C<sub>5</sub>H<sub>12</sub>CdCl<sub>3</sub>N (Cc) / r²SCAN+rVV10 and r²SCAN / elastic stiffness C44: 8.7 GPa / elastic stiffness C55: 9.7 GPa / elastic stiffness C66: 11.0 GPa / elastic stiffness C15: -0.6 GPa / elastic stiffness C25: -0.5 GPa / elastic stiffness C35: -4.5 GPa
Mg<sub>2</sub>CaAsP (P3m1) / r²SCAN / elastic stiffness C11: 120 GPa / elastic stiffness C12: 38.0 GPa / elastic stiffness C13: 27.6 GPa / elastic stiffness C33: 101 GPa / elastic stiffness C44: 46.4 GPa / elastic stiffness C14: -1.1 GPa
Na<sub>3</sub>YC<sub>3</sub>O<sub>9</sub> (Ama2) / r²SCAN / elastic stiffness C44: 32.8 GPa / elastic stiffness C55: 30.1 GPa / elastic stiffness C66: 30.6 GPa
BeZn<sub>3</sub>Te<sub>4</sub> (I-42m) / r²SCAN+rVV10 and r²SCAN / elastic stiffness C11: 80.1 GPa / elastic stiffness C12: 41.9 GPa / elastic stiffness C13: 41.9 GPa / elastic stiffness C33: 79.4 GPa / elastic stiffness C44: 37.7 GPa / elastic stiffness C66: 37.9 GPa
GaBiTe (Pm) / r²SCAN+rVV10 and r²SCAN / elastic stiffness C11: 50.6 GPa / elastic stiffness C12: 17.2 GPa / elastic stiffness C13: 8.0 GPa / elastic stiffness C22: 67.8 GPa / elastic stiffness C23: 10.0 GPa / elastic stiffness C33: 27.7 GPa
Ga<sub>6</sub>Ba<sub>4</sub>O<sub>12</sub>S (I-43m) / r²SCAN / elastic stiffness C11: 103 GPa / elastic stiffness C12: 66.0 GPa / elastic stiffness C44: 33.1 GPa
LaY7O12 (I212121) / r²SCAN / elastic stiffness C11: 212 GPa / elastic stiffness C12: 109 GPa / elastic stiffness C13: 110 GPa / elastic stiffness C22: 211 GPa / elastic stiffness C23: 110 GPa / elastic stiffness C33: 215 GPa
WLa<sub>2</sub>O<sub>6</sub> (P2<sub>1</sub>2<sub>1</sub>2<sub>1</sub>) / r²SCAN / elastic stiffness C11: 192 GPa / elastic stiffness C12: 87.0 GPa / elastic stiffness C13: 98.6 GPa / elastic stiffness C22: 175 GPa / elastic stiffness C23: 81.2 GPa / elastic stiffness C33: 176 GPa
Hg<sub>2</sub>CuBS<sub>4</sub> (I-4) / r²SCAN / elastic stiffness C16: -1.0 GPa
V<sub>2</sub>Ba<sub>3</sub>O<sub>3</sub>S<sub>4</sub> (P6<sub>3</sub>) / r²SCAN and PBEsol+U / elastic stiffness C11: 72.5 GPa / elastic stiffness C12: 41.3 GPa / elastic stiffness C13: 31.6 GPa / elastic stiffness C33: 90.3 GPa / elastic stiffness C44: 23.0 GPa
AgZn3(CO3)4 (C2) / r²SCAN and HSE06 / elastic stiffness C46: -14.4 GPa
Al<sub>5</sub>C<sub>3</sub>N (P6<sub>3</sub>mc) / r²SCAN / elastic stiffness C11: 354 GPa / elastic stiffness C12: 120 GPa / elastic stiffness C13: 61.4 GPa / elastic stiffness C33: 394 GPa / elastic stiffness C44: 111 GPa